Computed values

According to revTPSS, Ca2 O8 Se1 W1 in I-4 (remark: doubtful: it includes the strain energy of another functional's geometry) has an enthalpy of mixing ΔH_mix from the I41/a end members CaWO4 and CaSeO4 of -2.706 meV/atom.